formula	symmetry	system	theory	remark	result
H/Si(001)-(2×1), H-covered everywhere but the reaction site	-	reaction BCl3(g) → BCl2* + Cl* (dissociative adsorption) at the two atoms of one dimer (bare Ge and bare Ge), lateral cell area of 2.36 nm²	rev-vdW-DF2//r²SCAN+rVV10	not checked against measurements	reaction energy (from the separated reactants to the product) -1.35 eV
O2 Ti1	P42/mnm, #136	glide by [100] on the (001) slip plane, interplanar spacing 1.48 Å at the slip plane	PBEsol on r²SCAN geometries	not checked against measurements; the crystal is soft or unstable, so it depends on the cell's height; the crystal came apart on this path, so it's no barrier to slip	unstable stacking fault energy (relaxed only along the normal) 3175 mJ/m²